First-principles data

crystal  space group  theory  remark  result  experiment
CuBiS$_{2}$  Pm  HSE06  -  theoretical minimum vertical gap between the valence and conduction bands 1.42 eV; theoretical SOC-corrected band gap 0.95 eV; theoretical minimum vertical band gap in the presence of SOC 1.21 eV  CuBiS2 (Pnma): band gap = 1.65 eV (approximate value), band gap = 1.65 eV
BaLu2O4  Cmcm  r²SCAN  -  theoretical minimum vertical gap between the valence and conduction bands 3.25 eV  -
ZnMn$_{2}$(PO$_{4}$)$_{2}$·H$_{2}$O  P2$_{1}$/c  HSE06  -  theoretical minimum vertical gap between the valence and conduction bands 4.79 eV  -
Bi$_{2}$TmO$_{4}$Cl  P4/mmm  HSE06  4f levels left out  theoretical minimum vertical gap between the valence and conduction bands 2.80 eV; theoretical SOC-corrected band gap 2.31 eV; theoretical minimum vertical band gap in the presence of SOC 2.65 eV  -